Zr2N [I4_1/amd, no. 141] / LAK / ΔHf -1.3 eV/atom
Ge4SnSSe4 [R3m, no. 160] / PET-MAD-S 1.6 (machine-learned potential) (remark: doubtful: it relaxed to a cell whose proportions differ from the given one's by over 8%) / ΔHf -0.2 eV/atom
Au2P2Se3S [P1] / PBEsol+D3(BJ) (remark: doubtful: it includes the strain energy of another functional's geometry) / ΔHf 0.0 eV/atom
ordered Al0.5In0.5Sc [Cmcm, no. 63] / HSE / ΔHf -0.5 eV/atom
ordered CaSe0.5Te0.5 [P-6m2, no. 187] / PET-OMAD-S (machine-learned potential) / ΔHf -1.7 eV/atom
CdPt2Fe [P4/mmm, no. 123] / HSE / ΔHf -0.5 eV/atom
half-Heusler CdLiAs / GGA-PBEsol / ΔHf -0.5 eV/atom
La2Ba2O2S3 [C2/m, no. 12] / DFT-LDA / ΔHf -2.8 eV/atom
PtMoVTi [F-43m, no. 216] / r²SCAN / ΔHf -0.5 eV/atom
Mg3IrNi2In3 [P-62m] / HSE / ΔHf -0.2 eV/atom
AlY2CaO [P4/mmm, no. 123] / AM05 / ΔHf -1.4 eV/atom
Cd4KSb3 [P4/mmm, no. 123] / DFT-LDA / ΔHf -0.1 eV/atom
PtNb [P4/mmm, no. 123] / MS2 / ΔHf -0.7 eV/atom
W2BiAgO8 [I-4, no. 82] / GGA-PBEsol / ΔHf -1.7 eV/atom
Al2Pt2Ir [P-3m1, no. 164] / PET-OMAD-S (machine-learned potential) / ΔHf -0.8 eV/atom
Ni3Mg2Si Laves phase / r²SCAN / ΔHf -0.5 eV/atom
Sn2Sr [I4_1/amd, no. 141] / r²SCAN / ΔHf -0.5 eV/atom
RuZrK2O6 [Fm-3m, no. 225] / r²SCAN (remark: doubtful: a missing or small moment may come from starting with too little spin, or none) / ΔHf -2.1 eV/atom
HfV2C [Cmmm] / LAK (remark: doubtful: it includes the strain energy of another functional's geometry) / ΔHf -0.4 eV/atom
VHf3CN3 [I4mm, no. 107] / TPSS (remark: not the ground state; doubtful: it includes the strain energy of another functional's geometry) / ΔHf -1.5 eV/atom
AlInNi2Pt2Ti2 [P-4m2, no. 115] / DFT-LDA (remark: doubtful: it includes the strain energy of another functional's geometry) / ΔHf -0.7 eV/atom
Ru5Ge [P2/m, no. 10] / SOGGA / ΔHf 0.1 eV/atom
Al4AuSi [P4/mmm, no. 123] / r²SCAN / ΔHf -0.2 eV/atom
HfPt3B [Pm-3m] / MS2 / ΔHf -0.4 eV/atom